Crystal & Symmetry & System & Functional & Remark & Result \\
\hline
CNb & Fm-3m & Au diffusing by the vacancy mechanism, on C's site, paired with a vacancy of C & r2SCAN & - & Q_B(Au, TS) from Bader charge analysis -0.86 e; m_Au at the TS 0 μB; saddle-point relaxation volume 20.7 Å3; shortest Au-C interatomic distance at the saddle point 2.12 angstrom; shortest Au-Nb interatomic distance at the saddle point 2.49 angstrom \\
excess Au atom in non-crystalline W36Si14N50 & - & relaxed from the largest voids, mean over sites & r2SCAN & a learned potential made the glass & Bader charge of Au at the saddle point of the lowest-barrier hop -0.25 e; volume assigned to gold by Bader partitioning at the transition state of the lowest-activation-energy hop 22.2 Å3; magnetic moment of Au at the easiest hop's saddle 0 μB; first-neighbor distance of Au at the saddle of the hop with the lowest activation energy 2.26 angstrom \\
excess Au atom in non-crystalline HfO2 & - & charge +1, mean over cells & r2SCAN & a learned potential made the glass & Bader charge of Au at the migration saddle point 0.35 e; net spin moment at the transition state of migration 0.0 μB; Au nearest-neighbor distance at the top of the migration barrier 2.07 angstrom; strain energy of the amorphous host at the migration saddle point 2.65 eV \\
Pd2Si & P-62m & Au_i migration & r2SCAN & - & Bader charge on Au in the most stable configuration -0.50 e; m_Au, lowest-energy state 0 μB; ΔV_rel (ground state) 21.1 Å3; shortest Au–Si interatomic distance in the most stable configuration 2.51 angstrom; shortest Au–Pd interatomic distance in the most stable configuration 2.63 angstrom \\
B2Nb & P6/mmm & Au_i migration & r2SCAN & - & Q_B(Au, TS) from Bader charge analysis -0.66 e; m_Au at the TS 0 μB; saddle-point relaxation volume 30.5 Å3; shortest Au-B interatomic distance at the saddle point 2.32 angstrom; shortest Au-Nb interatomic distance at the saddle point 2.54 angstrom \\
CHf & Fm-3m & Au replacing C & r2SCAN & - & Au Bader charge -1.10 e; atomic magnetic moment of gold 0 μB; defect relaxation volume 17.8 Å3; d_min(Au-Hf) 2.57 angstrom; d_min(Au-C) 3.28 angstrom \\
an extra Au atom in amorphous ZrB2 & - & relaxed from the largest voids, mean over sites & r2SCAN & a learned potential made the glass & Bader charge of Au at the saddle point of the lowest-barrier hop -1.05 e; volume assigned to gold by Bader partitioning at the transition state of the lowest-activation-energy hop 21.7 Å3; magnetic moment of Au at the easiest hop's saddle 0 μB; first-neighbor distance of Au at the saddle of the hop with the lowest activation energy 2.09 angstrom \\
an extra Au atom in amorphous Ru50Ti50 & - & relaxed from the largest voids, mean over sites & r2SCAN & a learned potential made the glass & Bader charge of Au at the saddle point of the lowest-barrier hop -1.24 e; volume assigned to gold by Bader partitioning at the transition state of the lowest-activation-energy hop 22.7 Å3; magnetic moment of Au at the easiest hop's saddle 0 μB; first-neighbor distance of Au at the saddle of the hop with the lowest activation energy 2.50 angstrom \\